Simulation summary

Au, (111) film, about 13 Å thick by PBEsol -> E<sub>vac</sub> − E<sub>F</sub> 5.06 eV